Calculations on CoSb2-type iridium dinitride with r2SCAN+D3(BJ)-ATM yield a mean atomic volume of 9.1 Å³/atom.
With PET-OMat-S (machine-learned potential), we obtain for Hg2Zn4S5Se (R3m, rhombohedral) a mean atomic volume of 22.9 Å³/atom.
With DFT (r2SCAN), we obtain for tantalum zinc carbide (Ta2ZnC) (R-3m, rhombohedral) a density ρ of 12.85 g/cm3, an avg. NN distance r_NN of 2.334 Å, an a-axis lattice constant of 3.092 Å, a unit-cell parameter c of 20.58 Å and an average Zn-site bond length (12 nearest neighbors) of 2.962 Å.
Calculations on La3Y2LuSb3P3 (Cm) with DFT (r2SCAN) yield a calculated band gap of 0.00 eV.
Calculations on CaAgZn2 (R-3m) with PET-OMat-S (machine-learned potential) yield a bulk modulus K of 38 GPa.
Calculations on lithium copper vanadium selenide (LiCu2VSe4) (P-42m, tetragonal) with DFT-PBEsol yield an E_f of -0.62 eV per atom.
With HISS+SOC, we obtain for intermetallic Zr2VZn (P4/mmm, tetragonal) (at the lattice parameters of Ti2VZn) a D(E) averaged from about 0.2 eV below to about 0.2 eV above E_F of 0.774 states/eV per atom and an average electron speed at the Fermi level of 3.896 10⁵ m/s.
Calculations on magnesium orthovanadate (Cmce, orthorhombic) (+3.6% strain along [001], no Poisson relaxation) with DFT-PBEsol yield a lowest zone-centre optic mode frequency (negative when imaginary) of 133.3 cm^-1, a mean clamped-ion dielectric constant of 3.766 and a n_avg (long-wavelength limit, mean over directions) of 1.941.
Calculations on TeSe2 (C2, monoclinic) (under an applied pressure of 8 GPa) with optB88-vdW yield a mean atomic volume of 23.8 Å³/atom.
With DFT (r2SCAN), we obtain for platinum lead bismuth oxide (PtPbBiO6) (P312, trigonal) (under biaxial strain of -1.2% in the (0001) plane) a calculated band gap of 0.00 eV.
Calculations on ordered ZnS0.25Se0.5Te0.25 (Pmm2, orthorhombic) with hybrid DFT (HSE06) yield a calculated lowest direct band-gap energy E_dir of 2.133 eV.
Calculations on ordered Cu2ZnSnSe0.5S3.5 (Pm, monoclinic) with PBEsol+D3(BJ) (remark: doubtful: it includes the strain energy of another functional's geometry) yield an E_f of -0.50 eV per atom.
With DFT-PBEsol, we obtain for intermetallic RuNi8 (I4/mmm, tetragonal) an elastic stiffness constant C13 of 190.1 GPa, an elastic stiffness constant C33 of 325.0 GPa, an elastic stiffness constant C44 of 152.2 GPa, a maximum site-projected spin moment of 0.976 μB, a ν_H of 0.299 and a polycrystalline P-wave velocity of 6.250 km s⁻¹.
Calculations on Ga2PSb (R3m) (-1.2% uniaxial strain along [0001]) with DFT (r2SCAN) yield a mean transverse normal strain of 0.234 %.
With DFT-PBEsol, we obtain for ordered Mg0.5Cd0.25Hg0.25S0.25Se0.75 (Amm2, orthorhombic) a mean atomic volume of 26.3 Å³/atom.
With WC, we obtain for lanthanum titanium tin carbide (LaTi2SnC) (P4/mmm, tetragonal) a D(E) averaged from about 0.2 eV below to about 0.2 eV above E_F of 1.025 states/eV per atom, a spin polarisation of the electronic states near the Fermi level of 6.85 % and a maximum site-projected spin moment of 0.331 μB.
With DFT-PBEsol, we obtain for strontium hafnium sulfide (Sr2HfS4) (I4/mmm, tetragonal) (remark: without LO-TO splitting) a top zone-centre optical mode of 402 cm^-1.
With r2SCAN+SOC, we obtain for Sn2GePb5 (Cmm2, orthorhombic) a D(E) averaged from about 0.2 eV below to about 0.2 eV above E_F of 0.151 states/eV per atom.
Calculations on cobalt aluminum germanide (Co4Al3Ge) (P4/mmm, tetragonal) with MACE-MPA-0 (machine-learned potential) (remark: without LO-TO splitting) yield a top zone-centre optical mode of 375 cm^-1.
With DFT (LDA), we obtain for gold oxide (Au4O3) (I41/amd, tetragonal) a D(E) averaged from about 0.4 eV below to about 0.4 eV above E_F of 0.361 states/eV per atom.
Calculations on BaCaSi4 (C2221) with rMGGAC yield a D(E) averaged from about 0.4 eV below to about 0.4 eV above E_F of 0.120 states/eV per atom.
With optB88-vdW, we obtain for intermetallic MgAu2ZnGa (P3m1, trigonal) a D(E) averaged from about 0.2 eV below to about 0.2 eV above E_F of 0.245 states/eV per atom.
With hybrid DFT (HSE06), we obtain for ordered ZrTiGe0.5Si0.5 (P4mm, tetragonal) a lowest zone-centre optic mode frequency (negative when imaginary) of 136.5 cm^-1.
With DFT (r2SCAN), we obtain for Cd3In2GaP3Se3 (Cm, monoclinic) (under an applied pressure of 3 GPa) (remark: without LO-TO splitting) a top zone-centre optical mode of 370 cm^-1.